Computed values

When a sheet of SbNbC2 (+1.2% uniaxial strain in its plane, at right angles to a shortest lattice vector) is calculated with PBE+SOC (remark: doubtful), the electron affinity is 5.04 eV.
We ran DFT-LDA on a 2D slab of ScBCO (remark: doubtful) and found that its electron affinity is 4.48 eV.
We ran DFT (r2SCAN) on a 2D slab of tungsten diselenide (biaxially strained in plane by +0.5%) and found that its electron affinity is 3.78 eV.
We ran DFT-LDA on a sheet of SnAsSe3 (+1.2% uniaxial strain in its plane, at right angles to a shortest lattice vector) and found that its electron affinity is 4.68 eV.
We ran DFT (PBEsol) on a 2D slab of In3Al2GaSe6 (remark: doubtful) and found that its electron affinity is 4.33 eV.
We ran DFT (PBE) on a sheet of HfZrS2Se2 and found that its electron affinity is 5.26 eV.
We ran DFT (r2SCAN) on a 2D slab of indium monosulfide and found that its electron affinity is 3.59 eV.
We ran WC on a 2D slab of cobalt chloride (εxx = +4%, other strain components zero, x ∥ shortest lattice vector) and found that its electron affinity is 6.11 eV.
We ran rSCAN on a sheet of TiSnTeSSe2 (+1% biaxial strain in its plane) and found that its electron affinity is 5.69 eV.
When a 2D slab of SnSSe (biaxially strained in plane by +3%) is calculated with HSE06@PBE (remark: doubtful), the electron affinity is 5.06 eV.
When a 2D slab of ThTe2I2 is calculated with DFT (PBEsol), the electron affinity is 4.07 eV.
When a 2D slab of Bi5SbTe9 is calculated with optB88-vdW, the electron affinity is 4.63 eV.
We ran HSE03 on a sheet of HfSSe and found that its electron affinity is 4.92 eV.
We ran hybrid DFT (HSE06) on a 2D slab of La2O2Bi2Se3S (remark: doubtful) and found that its electron affinity is 4.29 eV.
When a 2D slab of AlNbAs2Br2 (biaxially strained in plane by +0.8%) is calculated with HSE06@PBE (remark: doubtful), the electron affinity is 4.51 eV.
We ran SCAN on a 2D slab of GeBi2Se2Te2 (remark: doubtful) and found that its electron affinity is 5.08 eV.